Computed values

Within LAK on r2SCAN geometries, a Ga atom (neighbours O at 1.83, 1.85, 1.93, 1.99 and 2.18 Å; nearest metal Zn at 2.94 Å; 4.87 Å from the defect) at an O vacancy holding one H (charge 0; as H on metal; the missing O was bonded to 3 Ga; nearest metals Ga at 1.9 Å, Ga at 2.0 Å, Ga at 2.4 Å, Zn at 2.9 Å and Zn at 3.4 Å) in amorphous Ga-Zn mixed oxide with a molar Ga-to-Zn ratio of 1:1 (remark: not checked against measurements; a learned potential made the glass; it may ionize in a larger cell; the isotropic part lacks core polarization; this form is never the stable one in HSE06) is found to have an isotropic ⁶⁹Ga hyperfine interaction A_iso of 76.8 MHz, a ⁶⁹Ga principal HFCC (smallest in magnitude) of 75.8 MHz, a gallium-69 principal hyperfine parameter A of intermediate magnitude of 76.1 MHz and a largest-magnitude principal value of the ⁶⁹Ga hyperfine tensor of 78.6 MHz.